Calculated properties

amorphous InGaZnO$_4$ cooled from the melt at 270 K/ps, O atom (of a hydroxyl; neighbours Ga at 1.85 Å (which has 4 O), In at 2.21 Å (5 O); H at 0.967 Å; 0.97 Å from the defect) at interstitial H (charge +1; as a hydroxyl; nearest metals Ga at 2.5 Å, In at 2.7 Å, Zn at 3.0 Å, In at 3.2 Å and Ga at 3.6 Å)
functional: LAK on r²SCAN geometries
remark: such values missed their lab check; a learned potential made the glass; the sign means little, as η is near 1
electric quadrupole coupling constant C_Q of the O-17 nucleus: -7.04 MHz
η$_Q$: 0.93